First-principles data

formula	space group	case	functional	remark	result	observed
Cu3Sn	Pmmn	(011) surface, D0a structure, axes b < c < a, 16.0 Å slab, relaxed in the 1×1 cell, cut between atomic planes 0.61 Å apart, with Cu outermost on both sides	DFT (r2SCAN)	-	workfunction 4.3 eV	-
Cu	Fm-3m	cleavage through a sheet of Sn on Cu sites in the (111) plane, 18.09 Sn per nm² or 1 per primitive cell of the plane, neutral cell, cut between atomic planes 2.06 Å apart, with Sn on the relaxed surface after cleaving	DFT (r2SCAN)	-	workfunction (of the face with Sn) 3.4 eV	-
Ru	P63/mmc	cleavage through a sheet of Co on Ru sites in the (0001) plane, 3.95 Co per nm² or 1 per 4 primitive cells of the plane, neutral cell, cut between atomic planes 2.13 Å apart, with Co on the relaxed surface after cleaving	DFT (r2SCAN)	-	workfunction (of the face with Co) 4.8 eV	-
TiN(113)	Fm-3m	unreconstructed, vicinal to Ti-ended (111), second lowest-energy edge termination in PBEsol at midway chemical potentials, whose least coordinated atom is Ti with 3 neighbours, with 0.33 more N atoms per period than the crystal and its terraces would have	DFT (PBEsol)	not checked against measurements	workfunction 3.4 eV	TiN (Fm-3m): work function = 4.7 eV
PdSi(101)	Pnma	MnP-type structure, axes b < a < c, 16.5 Å slab, relaxed in the 1×1 cell, cut between atomic planes 0.85 Å apart, with Si outermost on both sides	DFT (r2SCAN)	-	workfunction 5.0 eV	-